Q: What does rMS-RPBEl give for Fe₂PdB₂ (space group P4/mbm)?
A: The DOS within ~0.4 eV of EF is 0.567 states/eV per atom, the spin polarization near the Fermi level is -28.61 % and the highest spin magnetic moment among all atomic sites is 2.236 μ_B.

Task: estimate the DFT-r2SCAN result for neutral platinum on the aluminum site in PtAlO₄ (space group I4₁md) (simulation box of 24 atoms) (remark: doubtful: the average over energy may be far from the value at the Fermi level itself, and can even change the other way).
Answer: DOS within ~0.4 eV of EF 0.408 states/eV per atom

Task: estimate the DFT-r2SCAN result for Mg₆ZnIn₂ (space group P6̄2m).
Answer: DOS within ~0.4 eV of EF 0.366 states/eV per atom

Task: estimate the DFT-HSE06 result for Li₂MgNi₃H₉ (space group P3̄m1).
Answer: DOS within ~0.4 eV of EF 0.106 states/eV per atom

Task: estimate the DFT (LDA) result for tin replacing magnesium in Mg₃Y₃PtPd₂ (space group P31m) (substitution level 1/9).
Answer: DOS within ~0.4 eV of EF 0.693 states/eV per atom

Task: estimate the PBEsol+SOC result for MgLa₂FeS₆ (space group R3̄).
Answer: DOS within ~0.4 eV of EF 0.481 states/eV per atom, highest spin magnetic moment among all atomic sites 1.509 μ_B and largest orbital moment magnitude on any atom 0.067 μ_B

Task: estimate the DFT-HSE06 result for nickel replacing cobalt in Co₂In₃ (space group P3̄m1) (substitution level 1/12) (remark: doubtful: the cells may differ in a second way, such as a distortion that only some of them made, so their differences needn't come from the stated change).
Answer: DOS within ~0.4 eV of EF 0.231 states/eV per atom, spin polarization near the Fermi level -21.62 %, net spin magnetic moment per cell 15.56 μ_B and highest spin magnetic moment among all atomic sites 1.793 μ_B

Q: What does DFT-HSE06 give for Rh₈CoNi (space group P2/m)?
A: The DOS within ~0.4 eV of EF is 0.748 states/eV per atom, the spin polarization near the Fermi level is -0.98 % and the highest spin magnetic moment among all atomic sites is 2.468 μ_B.

Task: estimate the HSE12s result for tantalum replacing hafnium in HfZr₂Cu (space group P4/mmm) (substitution level 1/8).
Answer: DOS within ~0.4 eV of EF 0.729 states/eV per atom

Task: estimate the DFT-PBEsol result for lithium replacing germanium in TaGe₂ (space group P3₂12) (substitution level 1/18).
Answer: DOS within ~0.4 eV of EF 0.301 states/eV per atom

Q: What does HISS give for a neutral Mg-on-Ga antisite (site 1 of 3) in MgGa5 (space group C2/m) (36-atom cell)?
A: The DOS within ~0.4 eV of EF is 0.313 states/eV per atom.

Task: estimate the r²SCAN+rVV10 result for WTi₂VC₄ (space group P1̄).
Answer: DOS within ~0.4 eV of EF 0.368 states/eV per atom

Task: estimate the HISS result for VIr₂Co (space group P4/mmm).
Answer: DOS within ~0.4 eV of EF 0.337 states/eV per atom

Task: estimate the DFT-PBEsol result for Co substituting for Rh in Y3IrRhPtZn3 (space group P3) (1 in 6).
Answer: DOS within ~0.4 eV of EF 0.556 states/eV per atom

Task: estimate the DFT-PBEsol result for Zr₂ScRhCu₂Al₃ (space group Amm2) (remark: doubtful: the average over energy may be far from the value at the Fermi level itself, and can even change the other way).
Answer: DOS within ~0.4 eV of EF 0.796 states/eV per atom

Task: estimate the DFT-r2SCAN result for neutral tungsten on the niobium site (site 2 of 2) in Zr₂Nb₂WC₅ (space group Cm) (simulation box of 30 atoms).
Answer: DOS within ~0.4 eV of EF 0.293 states/eV per atom

Task: estimate the DFT (LDA) result for gallium replacing germanium (site 5 of 8) in Sn₃Ge₈Si₃ (space group Cm) (substitution level 1/16).
Answer: DOS within ~0.4 eV of EF 0.134 states/eV per atom

Q: What does DFT-PBEsol give for NbPd₇ (space group Fmmm) (remark: doubtful)?
A: The DOS within ~0.4 eV of EF is 0.694 states/eV per atom.

Q: What does DFT-r2SCAN give for ZrNi₂Si₂ (space group I4/mmm)?
A: The DOS within ~0.4 eV of EF is 0.583 states/eV per atom.

Task: estimate the DFT-HSE06 result for marcasite-type RuN₂.
Answer: DOS within ~0.4 eV of EF 0.247 states/eV per atom

Q: What does SOGGA give for C40 TiSi2 (space group P6222)?
A: The DOS within ~0.4 eV of EF is 0.428 states/eV per atom.

Task: estimate the DFT-HSE06 result for mercury replacing gallium (site 4 of 6) in Ga₃AlN₃As (space group Pm) (substitution level 1/12).
Answer: DOS within ~0.4 eV of EF 0.036 states/eV per atom

Task: estimate the DFT-PBEsol result for FeCu₂Pt₂Pd₄ (space group Imm2).
Answer: DOS within ~0.4 eV of EF 0.780 states/eV per atom, spin polarization near the Fermi level -18.62 %, highest spin magnetic moment among all atomic sites 3.167 μ_B and formation energy referenced to the I4/mmm phases of FePt₄Pd₄ and FeCu₄Pd₄ -21.76 meV atom⁻¹

Q: What does DFT-PBEsol give for a neutral vacancy on the sulfur sublattice (site 2 of 2) in Sc₈CS₄ (space group R3̄m) (simulation box of 26 atoms)?
A: The DOS within ~0.4 eV of EF is 0.673 states/eV per atom.